PBEsol run on single Rh adatom on Rh(111) with 25% of the surface-layer atoms replaced by Zr (remark: the added element's arrangement is assumed) finished: distance to the nearest Rh atom (at its lowest site) = 2.49 Å, height above the clean surface's outermost atom (at its lowest site) = 1.74 Å, Bader charge (at its lowest site) = -0.21 e, magnitude of its Hirshfeld spin moment (at its lowest site) = 0.00 μB